First-principles data

amorphous oxide with a metal composition of In:Ga:Zn = 1:3:2, O atom (bonded to 3 In; to 2 In and 1 Zn without the defect; 2.00 Å from the defect) at an O vacancy (charge +2; the missing O was bonded to 2 In and 2 Zn; nearest metals In at 2.0 Å, In at 2.2 Å, Zn at 2.7 Å, Zn at 3.2 Å and Zn at 3.7 Å) | LAK on r2SCAN geometries (remark: such values missed their lab check; a learned potential made the glass) | C_Q(¹⁷O) 7.00 MHz
amorphous oxide with a metal composition of In:Ga:Zn = 3:1:2, O atom (bonded to 2 In and 2 Zn at 1.96 to 2.23 Å), defect-free quenched configuration #3 | r2SCAN with semicore states (remark: such values missed their lab check; a learned potential made the glass) | C_Q(¹⁷O) -2.10 MHz
low-density non-crystalline InGaZnO₄ (mass density 4.75 g/cm³), O atom (bonded to 2 In, 1 Ga and 1 Zn; 3.34 Å from the defect) at an O vacancy (charge +2; the missing O was bonded to 1 In and 2 Ga; nearest metals In at 2.5 Å, Ga at 2.6 Å, Ga at 2.8 Å, Zn at 3.3 Å and Zn at 3.3 Å) | HSE06 on r2SCAN geometries (remark: such values missed their lab check; a learned potential made the glass; the sign means little, as η is near 1) | C_Q(¹⁷O) 3.70 MHz
amorphous oxide with a metal composition of In:Ga:Zn = 4:1:1, O atom (bonded to 2 In, 1 Ga and 1 Zn; 2.80 Å from the defect) at an O vacancy (charge +2; the missing O was bonded to 3 In and 1 Zn; nearest metals Zn at 2.1 Å, In at 2.4 Å, In at 2.7 Å, In at 2.8 Å and Ga at 3.2 Å) | r2SCAN meta-GGA (remark: such values missed their lab check; a learned potential made the glass; includes a lasting rearrangement of the glass; the sign means little, as η is near 1) | C_Q(¹⁷O) 2.10 MHz | ηQ 0.90
amorphous oxide with a metal composition of In:Ga:Zn = 2:3:1, O atom (bonded to 1 In, 1 Ga and 1 Zn; 2.74 Å from the defect) at an O vacancy holding one H (charge +1; as H on metal; the missing O was bonded to 1 In, 2 Ga and 1 Zn; nearest metals Ga at 2.0 Å, Ga at 2.2 Å, Zn at 2.2 Å, In at 2.6 Å and Ga at 2.9 Å) | r2SCAN meta-GGA (remark: such values missed their lab check; a learned potential made the glass; includes a lasting rearrangement of the glass) | C_Q(¹⁷O) 5.84 MHz | ηQ 0.46
amorphous Ga₂O₃, O atom (bonded to 3 Ga at 1.83 to 1.95 Å), defect-free quenched configuration #2 | HSE06 on r2SCAN geometries (remark: such values missed their lab check; a learned potential made the glass) | C_Q(¹⁷O) 7.00 MHz
amorphous oxide with a metal composition of In:Ga:Zn = 2:1:3, O atom (bonded to 1 In and 3 Zn at 1.96 to 2.17 Å), defect-free quenched configuration #2 | LAK on r2SCAN geometries (remark: such values missed their lab check; a learned potential made the glass) | C_Q(¹⁷O) -1.46 MHz
amorphous InZnO_x (In/Zn = 1/3), O atom (bonded to 1 In and 3 Zn; 3.89 Å from the defect) at interstitial H (charge -1; as a hydroxyl; nearest metals Zn at 2.2 Å, Zn at 2.4 Å, Zn at 2.4 Å, In at 2.6 Å and Zn at 2.7 Å) | LAK on r2SCAN geometries (remark: such values missed their lab check; a learned potential made the glass; it may ionize in a larger cell; metals trap two of the electrons, and in HSE06 such forms are almost never as stable as charge +1; includes a lasting rearrangement of the glass) | C_Q(¹⁷O) -3.28 MHz
amorphous InGaO_x (In/Ga = 1/2), O atom (bonded to 3 Ga; 2.55 Å from the defect) at an O vacancy holding two H (charge 0; as two H on metals; the missing O was bonded to 1 In and 2 Ga; nearest metals Ga at 1.9 Å, In at 2.4 Å, In at 3.1 Å, Ga at 3.3 Å and Ga at 3.4 Å) | HSE06 on r2SCAN geometries (remark: such values missed their lab check; a learned potential made the glass; includes a lasting rearrangement of the glass) | C_Q(¹⁷O) 7.70 MHz
amorphous oxide with a metal composition of In:Ga:Zn = 10:1:1, O atom (bonded to 2 In and 1 Ga; 2.81 Å from the defect) at an O vacancy holding two H (charge +2; as one H on metal and a hydroxyl; the missing O was bonded to 2 In, 1 Ga and 1 Zn; nearest metals In at 2.1 Å, Zn at 2.2 Å, In at 2.2 Å, Ga at 2.4 Å and Ga at 3.7 Å) | HSE06 on r2SCAN geometries (remark: such values missed their lab check; a learned potential made the glass) | C_Q(¹⁷O) 6.12 MHz
amorphous oxide with a metal composition of In:Ga:Zn = 1:1:2, O atom (bonded to 1 Ga and 3 Zn at 1.87 to 2.38 Å), defect-free quenched configuration #5 | r2SCAN with semicore states (remark: such values missed their lab check; a learned potential made the glass) | C_Q(¹⁷O) 3.61 MHz
amorphous InZnO_x (In/Zn = 1/2), O atom (bonded to 3 In and 1 Zn; 3.44 Å from the defect) at interstitial H (charge +1; as a hydroxyl; nearest metals Zn at 2.4 Å, Zn at 2.6 Å, Zn at 2.6 Å, In at 2.7 Å and Zn at 2.8 Å) | r2SCAN meta-GGA (remark: such values missed their lab check; a learned potential made the glass) | C_Q(¹⁷O) 2.33 MHz | ηQ 0.54